When a substrate-free film of 3 cation layers cut parallel to (100) from crystalline SnO2 of the α-PbO2 structure type (Pbcn) (bare slab, Miller indices for a 4.7 × 5.7 × 5.2 Å cell) is calculated with HSE06 on r²SCAN+rVV10 geometries (remark: not checked against measurements), the surface energy σ (mean of both faces) is 1.8 J/m², the relative energy E_rel (bulk P42/mnm rutile = 0) is 1156.1 meV per cation, the bulk energy of the corresponding polymorph with respect to rutile (P42/mnm) is 59.1 meV per cation and the absolute difference in E_vac between the top and bottom surfaces is 0.00 eV.
We ran one-shot HSE06 on r²SCAN+rVV10 orbitals and geometries on an unsupported (11-20)-oriented slab of 7 cation layers from the P-3m1 hexagonal polymorph of La2O3 (bare slab, Miller indices for a 3.9 × 3.9 × 6.1 Å cell) (remark: not checked against measurements) and found that its surface energy σ (mean of both faces) is 1.0 J/m² and its energy with respect to the hexagonal (P-3m1) bulk polymorph is 384.3 meV per cation.